tetragonal NbPd₅Al in P4/mmm, neutral V_Al, 28-atom supercell, referenced to the pure elements / r2SCAN meta-GGA / formation energy 2.46 eV
ZnSe, C_Se, 12.5% C doping / HSE06 hybrid DFT / theoretical gap between filled and empty levels 0.000 eV
WMoIrAg, (001)-oriented film, roughly 10 angstroms thick, using the ordered phase's crystallographic axes, outermost molybdenum atoms replaced by tantalum / r2SCAN meta-GGA / density of states within about 0.2 eV of the Fermi level 0.599 states/eV per atom
monoclinic CuAgZnSiTe₄ in C2 / HSE06 hybrid DFT (remark: doubtful: it includes the strain energy of another functional's geometry) / energy of mixing from Cu2ZnSiTe4 and Ag2ZnSiTe4 in the I-42m structure 4.138 meV/atom